First-principles data

Crystal & Space group & Theory & Bulk modulus B0 [GPa] \\
\hline
TiTaB2 & Amm2 & r²SCAN & 259 \\
Zr3Ti2Ir3 & P63/mcm & GGA-PBEsol & 183 \\
HfTa4C3 & R-3m & r²SCAN & 265 \\
Dy4MgRu & F-43m & r²SCAN & 57 \\
CsFeAl2F9 & C2/c & r²SCAN & 67 \\
Cr3Rh2O12 & P21/c & r2SCAN+U & 41 \\
GaSn2Bi & I-42d & r2SCAN+rVV10 & 44 \\
TiTaC2 & P42/mmc & r²SCAN & 304 \\
ReRu2Al3Ge2 & P4/mmm & r²SCAN & 204 \\
MgPtSn & P-62m & r²SCAN & 102 \\
AlTiTaO6 & P42nm & r2SCAN+U & 237 \\
RbZnBrCl2 & Pnma & r²SCAN & 14 \\